{"compound": "clean silicon (100) surface with buckled Si-Si dimers and p(2×2) periodicity", "system": "etch step CHF3(g) → CHF2 (on 1 Si) + F (on 1 Si) (CHF3 breaking its C-F bond), 1.18 nm² cell", "method": "transition-state theory on rev-vdW-DF2//r2SCAN+rVV10", "remark": "not checked against measurements", "lg(r/s⁻¹) per free surface site at 25 °C, starting from the gas at a pressure of 1 Torr": -4.0, "lg(r/s⁻¹) per free surface site at 250 °C, starting from the gas at a pressure of 1 Torr": -1.5, "lg(r/s⁻¹) per free surface site at 600 °C, starting from the gas at a pressure of 1 Torr": 0.1, "log10 of the surface reaction rate constant in s⁻¹ at 25 °C, from the adsorbed state": 3.0, "log10 of the surface reaction rate constant in s⁻¹ at 250 °C, from the adsorbed state": 6.7}
{"compound": "Si(001)-(2×1)-H surface", "system": "reaction GeH4(g) + H* → GeH3* + H2(g) (exchange with a surface group; the molecule's Ge atom gives one of its own H atoms to the leaving group, and takes the surface's) at a surface Ge atom next to Ge, 2.36 nm² cell", "method": "transition-state theory on ωB97M-V//r2SCAN+rVV10", "remark": "not checked against measurements; a lower path may exist", "log rate (base 10, s⁻¹ per free site) with the gas at 1 Torr as the initial state, at 400 °C": -10.1, "log rate (base 10, s⁻¹ per free site) with the gas at 1 Torr as the initial state, at 600 °C": -6.5, "log rate (base 10, s⁻¹ per free site) with the gas at 1 Torr as the initial state, at 800 °C": -4.2, "log rate (base 10, s⁻¹ per free site) with the gas at 1 Torr as the initial state, at 1000 °C": -2.7, "log10 of the surface reaction rate constant in s⁻¹, starting from the adsorbed state, at 400 °C": -2.7, "log10 of the surface reaction rate constant in s⁻¹, starting from the adsorbed state, at 600 °C": 1.0}